Simulation summary

When a neutral Ta vacancy defect (Vac(Ta)) in rhombohedral TaWS4 (R3m, #160) (24-atom supercell, referenced to the pure elements) is calculated with HSE06+D3(BJ) (remark: doubtful: it includes the strain energy of another functional's geometry), the E_f is 6.6 eV.